With DD-RSH-CAM, we obtain for the point defect Pt_{Al} in rhombohedral AlF3 (remark: this charge state isn't settled) a nearest-neighbour Pt–F distance, charge state 0 of 1.93 Å, an off-center distance of the Pt dopant, charge state 0 of 0.00 Å, a nearest-neighbour Pt–F distance, charge state -1 of 2.11 Å, an off-center distance of the Pt dopant, charge state -1 of 0.00 Å, a nearest-neighbour Pt–F distance, charge state -3 of 1.95 Å and an off-center distance of the Pt dopant, charge state -3 of 1.33 Å.